DFT results

| compound | space group | theory | volume [Å³/atom] |
|---|---|---|---|
| hexagonal Tb₃Pt₂Cd₃ | P6̄2m | r2SCAN meta-GGA | 23.0 |
| Cd4TeSe3 | P-43m | r²SCAN+rVV10 | 29.9 |
| InVF4 | C2/c | r²SCAN+U | 14.8 |
| cubic perovskite CsCaCl3 | Pm-3m | r²SCAN+rVV10 | 30.9 |